Formula, Symmetry, System, Theory, Remark, Result
CoFe14Si, #65, "neutral vacancy on the Fe sublattice (site 1 of 6), 32 atoms/cell", r2SCAN, -, mean outward shift of the defect site's first shell of neighbours -0.099 Å; largest shift of a host atom 0.112 Å
Ir3NiSc4, #139, -, HSE06, -, density of states within about 0.4 eV of the Fermi level 0.307 states/eV per atom
AgZn2AlSe4, I-42m, "Ni substituting for Al, 1 in 5", r2SCAN, -, net spin moment of the cell 3 μB; largest spin moment on one atom 1.467 μB
CdSn2Te3, I4/mmm, "(100) surface, 8.8 Å film", r2SCAN+SOC, -, electron affinity 4.23 eV
La2Sn2Sr, #127, "In replacing Sn, 1 of 12 replaced", r2SCAN+rVV10, -, substitution energy 0.85 eV
GeMg2N4Si, #31, -, PBEsol, without LO-TO splitting, top optical phonon 856 cm⁻¹
gahnite (Al2O4Zn), -, "Pd replacing Al, 1 of 8 replaced", HSE06, -, lattice constant a 8.152 Å; mean distance from the doped site to its 6 nearest neighbours 2.074 Å; change in volume per atom 2.657 %
chalcopyrite ZnSiP2, I-42d, -, PBEsol, -, shear modulus (Hill average) 55.48 GPa; Young's modulus (Hill average) 138.8 GPa; elastic constant C11 144.3 GPa; elastic constant C12 64.53 GPa; elastic constant C13 68.90 GPa; elastic constant C33 142.6 GPa
AgGa4Zn7, #164, "neutral vacancy on the Ag sublattice, 48 atoms/cell", r2SCAN, -, density of states within about 0.4 eV of the Fermi level 0.301 states/eV per atom
In3Ir5, #65, -, optB88-vdW, -, density of states within about 0.4 eV of the Fermi level 0.956 states/eV per atom
Ir4Nb5Rh, #123, -, optB88-vdW, doubtful: it includes the strain energy of another functional's geometry, energy of formation -0.54 eV per atom
GaI4Y, #12, "neutral vacancy on the I sublattice (next to 2 Ga and 1 Y), 36 atoms/cell", r2SCAN+rVV10, doubtful, net spin moment of the cell 1 μB
Al2CoCuNi, #156, -, mBEEF, -, density of states within about 0.2 eV of the Fermi level 0.530 states/eV per atom
MgTiIrRh, F-43m, "neutral Ir-on-Mg antisite, 32-atom cell, from the pure elements", PBEsol, -, defect formation energy 2.21 eV
WAg, Cmme, "(100) surface, 7.9 Å film", r2SCAN+SOC, -, work function 3.99 eV
CoFe3Ni4, #160, "Cu replacing Ni (site 3 of 4), dopant: Cu, 6.25%", PBEsol, -, density of states within about 0.4 eV of the Fermi level 1.337 states/eV per atom; spin polarisation near the Fermi level -20.18 %; net spin moment of the cell 39.3 μB; largest spin moment on one atom 2.446 μB
hexagonal CoS, -, "(10-10) surface plane, 11.4 Å thick film", PBEsol+DMFT, -, largest lasting moment of a d shell in the paramagnet 0.313 μB; largest instantaneous moment of a d shell 1.457 μB; mass enhancement of the quasiparticles 1.556
CuGe2SrZn, #129, -, r2SCAN+SOC, -, volume 19.4 Å³ per atom
C6GeSi5Sn2, #1, "neutral Si on the Sn site (next to 2 C), 28 atoms/cell", PBEsol, -, density of states within about 0.4 eV of the Fermi level 0.098 states/eV per atom
V9W, #11, -, PBEsol, -, elastic Debye temperature 352.4 K
MgMnO6Sc2, #148, -, r2SCAN, -, largest spin moment on one atom 2.631 μB
Br3ClH2Sc2, #156, -, DD-r2SCANH, -, theoretical widest gap near the Fermi level 4.449 eV; theoretical gap between filled and empty levels 4.449 eV
Cd5STe3Se, Pm, -, r2SCAN, -, hole mass (harmonic mean over directions) 0.230 m_e; energy of mixing from Cd5STe4 and Cd5SSe4 in the Cm structure 7.562 meV/atom
U2Co3Ge, P63/mmc, -, WC, -, net moment 0.00 μB per atom
BaBiHMg, #156, "neutral vacancy on the H sublattice, 32 atoms/cell", evGW0@r2SCAN, -, theoretical widest gap near the Fermi level 0.955 eV; theoretical gap between filled and empty levels 0.727 eV
MoSe4Ta, -, "neutral Ta on the Mo site in a sheet, 36 atoms/cell", MS0, -, work function 5.58 eV
PtAgCu8Al2, P1, "In substituting for Ag, 1 in 4", PBEsol, -, density of states within about 0.4 eV of the Fermi level 0.297 states/eV per atom
BaIr2BP, I4mm, -, TM, -, density of states within about 0.4 eV of the Fermi level 0.281 states/eV per atom
Al5Ru6W, #65, "(010) surface plane, 6.3 Å thick film", HSE06, -, density of states within about 0.2 eV of the Fermi level 0.372 states/eV per atom
RuSiTi, #62, -, PET-MAD-S 1.6 (machine-learned potential), -, energy of formation -0.87 eV per atom
CO5Ti4, #2, -, HSE06, -, density of states within about 0.4 eV of the Fermi level 0.261 states/eV per atom
SrCaMgPAs, Cmc21, "Si substituting for P, 1 in 6", HSE06, -, lattice constant a 4.346 Å; lattice constant b 16.75 Å; lattice constant c 7.200 Å; mean distance from the doped site to its 6 nearest neighbours 2.954 Å; change in volume per atom 0.746 %